DFT results

compound, space group, case, method, remark, total energy with respect to the body-centered cubic phase [meV atom⁻¹]
niobium, Fd-3m, -, HSE06 hybrid DFT, doubtful: it includes the strain energy of another functional's geometry, 125.0
rubidium, Fddd, -, WC, doubtful: it includes the strain energy of another functional's geometry, 57.91
hcp barium, -, relaxed from Cmcm, HSE06 hybrid DFT, doubtful: it includes the strain energy of another functional's geometry, 11.96